triclinic HfSi2GeO8 (P-1) by DFT-r2SCAN => mean electron effective mass 0.50 m_e
2H-SnS2, two-dimensional crystal, 2-layer by r2SCAN+D3(BJ) => mean electron effective mass 0.40 m_e
orthorhombic Li2CdSiO4 (C2221) by DFT (LDA) => mean electron effective mass 0.48 m_e
orthorhombic MgCd4SSe4 (Imm2) by PBE+D4 => mean electron effective mass 0.10 m_e
tetragonal SrMgSe2 (P4/mmm) by revTPSS => mean electron effective mass 0.14 m_e
hexagonal BP (P63/mmc), two-dimensional crystal, 2-layer by DFT-PBE => mean electron effective mass 0.09 m_e
rhombohedral SbI3 (R-3), sheet, 2 layers by DFT (LDA) => mean electron effective mass 0.32 m_e
monoclinic K2NaTaNb2O9 (Pm) by DFT-PBEsol => mean electron effective mass 0.45 m_e
rhombohedral Sc4O3S3 (R32) by DFT-r2SCAN => mean electron effective mass 1.94 m_e
orthorhombic WMoO6 (Pmc21) by r2SCAN+rVV10 => mean electron effective mass 0.79 m_e
paraelectric LiNbO3 (R-3c) by RPBE => mean electron effective mass 0.58 m_e
monoclinic Ca4SnPbO8 (P2/m) by DFT-PBEsol => mean electron effective mass 0.42 m_e
orthorhombic ScBiO2Se (Cmcm) by DFT-PBEsol => mean electron effective mass 0.51 m_e
monoclinic Cd6Te3SSe2 (Cm) by DFT-PBE => mean electron effective mass 0.06 m_e
monoclinic SnGeSSe3 (Pm) by SCAN (remark: doubtful) => mean electron effective mass 0.45 m_e
tetragonal MgHgCd2Te4 (I-4) by DFT-PBEsol => mean electron effective mass 0.06 m_e
tetradymite (Bi2Te2S), two-dimensional crystal, 2-layer by DFT (LDA) => mean electron effective mass 0.08 m_e
monoclinic TiSn2S6 (C2/m), two-dimensional crystal, 1L by DFT (LDA) => mean electron effective mass 0.69 m_e
rucklidgeite (PbBi2Te4) by optB88-vdW => mean electron effective mass 0.12 m_e
cubic Tl6TaNbSe8 (P-43m) by DFT-PBEsol => mean electron effective mass 1.70 m_e
monoclinic MgZnCd4O6 (C2) by revPBE+D3(BJ) => mean electron effective mass 0.09 m_e
tetragonal CsPbI2Cl (P4/mmm) by DFT-PBE => mean electron effective mass 0.19 m_e
monoclinic HfPtSSe3 (Cm), two-dimensional crystal, 4-layer by PBE+D3(BJ) => mean electron effective mass 0.44 m_e
NaCl-type LiBr by DFT-PBE => mean electron effective mass 0.35 m_e
rhombohedral CrBr3, two-dimensional crystal, 1L by DFT (LDA) (remark: doubtful) => mean electron effective mass 2.31 m_e
SnSiGeC3 (Cm) by TPSS (remark: doubtful) => mean electron effective mass 0.31 m_e
BiSb3Se3Te3 (Cm) by DFT-r2SCAN (remark: doubtful: the gap is so narrow that the bands may be inverted) => mean electron effective mass 0.17 m_e
monoclinic In2TeSe (Cm), two-dimensional crystal, 1L by r2SCAN+rVV10 => mean electron effective mass 0.19 m_e
rhombohedral Al4P2AsSb (R3m) by DFT-PBE => mean electron effective mass 0.35 m_e
tetragonal B2TaNbO8 (I-4m2) by DFT-PBE => mean electron effective mass 4.15 m_e
orthorhombic Cd3ZnTe2S2 (Cmm2) by DFT-PBEsol => mean electron effective mass 0.07 m_e
orthorhombic GeSeS (Ima2) by DFT (LDA) => mean electron effective mass 0.49 m_e